{"compound": "Ta3MoWC5", "space_group": "Imm2", "method": "PET-MAD-S 1.6 (machine-learned potential)", "ΔH_f [eV atom⁻¹]": -0.38}